Calculated properties

transition-state theory on rev-vdW-DF2//r2SCAN+rVV10 (no better than guessing on published processes) run on bare TiN(100) versus amorphous SiO2 with 4.1 OH per nm², initial uptake of bis(cyclopentadienyl)dihydridomolybdenum after the inhibitor aniline (100 Pa; a full layer wherever it stays), precursor at 10 Pa (remark: this method missed its lab check on sticking probabilities; first steps on ideal surfaces, not a film's selectivity; one patch of a glass that a learned potential made; the slab has a lower form; this approach missed its lab check on selectivity; uptake on SiO2 may be too high; uptake on TiN(100) is rough) finished: base-10 logarithm of the TiN(100)-to-SiO₂ uptake rate ratio at 350 °C = -32.5